Calculated properties

- AgZnVO4 in I-4: DD-r²SCANH with spin-orbit coupling Eg^dir − Eg (DD-r2SCANH) 0.07 eV
- cubic RuBa2H6 in Fm-3m: DD-r²SCANH with spin-orbit coupling Eg^dir − Eg (DD-r2SCANH) 0.23 eV
- orthorhombic CaCs2Te2 in Ibam: DD-r²SCANH with spin-orbit coupling Eg^dir − Eg (DD-r2SCANH) 0.29 eV
- rhombohedral SrKF3 in R3c: DD-r²SCANH with spin-orbit coupling Eg^dir − Eg (DD-r2SCANH) 0.03 eV
- ScAlO3 in R3c: DD-r²SCANH Eg^dir − Eg (DD-r2SCANH) 0.16 eV
- rhombohedral NbLiF6 in R-3: DD-r²SCANH with spin-orbit coupling Eg^dir − Eg (DD-r2SCANH) 0.05 eV
- triclinic NbLi2SbO6 in P-1: DD-r²SCANH with spin-orbit coupling Eg^dir − Eg (DD-r2SCANH) 0.25 eV
- monoclinic TlC2O2 in C2/m: DD-r²SCANH with spin-orbit coupling Eg^dir − Eg (DD-r2SCANH) 0.08 eV
- orthorhombic CuYBaSe3 in Cmcm: DD-r²SCANH with spin-orbit coupling Eg^dir − Eg (DD-r2SCANH) 0.31 eV
- KMgH3 in Pm-3m: DD-r²SCANH Eg^dir − Eg (DD-r2SCANH) 2.38 eV
- tetragonal ScBiBa2O5 in I4mm: DD-r²SCANH with spin-orbit coupling Eg^dir − Eg (DD-r2SCANH) 0.43 eV
- Li2ZnTeSe in R3m: DD-r²SCANH with spin-orbit coupling Eg^dir − Eg (DD-r2SCANH) 0.00 eV
- tetragonal LuOI in P4/nmm: DD-r²SCANH with spin-orbit coupling Eg^dir − Eg (DD-r2SCANH) 0.24 eV
- triclinic Bi2Pb5O4F8 in P-1: DD-r²SCANH with spin-orbit coupling Eg^dir − Eg (DD-r2SCANH) 0.05 eV
- monoclinic AlCaSiN3 in Cc: DD-r²SCANH Eg^dir − Eg (DD-r2SCANH) 0.03 eV
- trigonal Cd2CaP2 in P-3m1: DD-r²SCANH with spin-orbit coupling Eg^dir − Eg (DD-r2SCANH) 0.00 eV